According to PET-MAD-S 1.6 (machine-learned potential), Hg₂CdSeTe₂ in P3m1 has an elastic stiffness constant C44 of 10.11 GPa, a Poisson's ratio νH in the Hill approximation of 0.367, a polycrystalline longitudinal sound velocity of 2.839 km s⁻¹, a polycrystalline transverse sound velocity of 1.299 km s⁻¹ and a θD from the mean sound velocity of 135.4 K.
At the PET-OMAD-S (machine-learned potential) level, IrRhIn4 in P4/mmm shows an elastic stiffness constant C44 of 27.89 GPa, a Poisson's ratio νH in the Hill approximation of 0.377, a polycrystalline longitudinal sound velocity of 3.808 km s⁻¹, a polycrystalline transverse sound velocity of 1.693 km s⁻¹ and a θD from the mean sound velocity of 206.2 K.
According to SevenNet-0 (machine-learned potential), Fe₇Pt in I4/mmm has an elastic stiffness constant C44 of 74.03 GPa, a Poisson's ratio νH in the Hill approximation of 0.415, a polycrystalline longitudinal sound velocity of 5.098 km s⁻¹, a polycrystalline transverse sound velocity of 1.942 km s⁻¹ and a θD from the mean sound velocity of 282.9 K.
According to SevenNet-l3i5 (machine-learned potential), KTlZn₂As₂ in P3̄m1 has an elastic stiffness constant C44 of 8.22 GPa, a Poisson's ratio νH in the Hill approximation of 0.270, a polycrystalline longitudinal sound velocity of 2.909 km s⁻¹, a polycrystalline transverse sound velocity of 1.632 km s⁻¹ and a θD from the mean sound velocity of 182.0 K.